non-crystalline InGaZnO4 with 6.9 surface OH groups per square nanometer, reaction MoO2Cl2 → MoO2Cl* + Cl* at a full inhibitor layer of aniline (bound by aniline + OH* → C6H6N* + H2O; 4.3 per nm²), less one molecule per cell,, 1.16 nm² cell, gas at 10 Pa
functional: transition-state theory on rev-vdW-DF2//r2SCAN+rVV10
remark: not checked against measurements; one patch of a glass that a learned potential made; the slab has a lower form; with estimated vibrations
log10 of the forward rate constant from the adsorbed state (s⁻¹) at 400 °C: 5.1

a-InGaZnO (In:Ga:Zn = 1:4:1) with one O atom replaced by F, at an O site originally bonded to Ga at 1.82 Å, Ga at 1.83 Å, Zn at 2.02 Å, Fermi level at the conduction band minimum, against ½F2 and ½O2
functional: HSE06 (relaxed in HSE06)
remark: a learned potential made the glass; not checked against measurements; one site in one model
E_f (q = +1): 0.23 eV

gaseous Cu(PH3), name: (phosphine)copper
functional: binary-encounter-Bethe (BEB) theory on Hartree-Fock orbitals with an ωB97M-V threshold
remark: not checked against measurements; Hartree-Fock's electronic state may differ from DFT's
electron-impact ionisation rate coefficient for Maxwellian electrons at kT = 2 eV: 2.1e-15 m³/s
electron-impact ionisation rate coefficient for Maxwellian electrons at kT = 3 eV: 7.5e-15 m³/s
electron-impact ionisation rate coefficient for Maxwellian electrons at kT = 5 eV: 2.5e-14 m³/s
electron-impact ionisation rate coefficient for Maxwellian electrons at kT = 10 eV: 7.8e-14 m³/s

V_O defect in amorphous In-Ga-Zn oxide, In/Ga/Zn = 1/3/6, 154-atom sample no. 2
functional: HISS + transition-state theory with r2SCAN prefactors
remark: a learned potential made the glass; not checked against measurements; corrected for the glass's own relaxation
log10 of the defect diffusion coefficient in cm²/s for charge state +2 at 100 °C: -29.8
log10 of the defect diffusion coefficient in cm²/s for charge state +2 at 200 °C: -23.4
log10 of the defect diffusion coefficient in cm²/s for charge state +2 at 300 °C: -19.3
log10 of the defect diffusion coefficient in cm²/s for charge state +2 at 400 °C: -16.4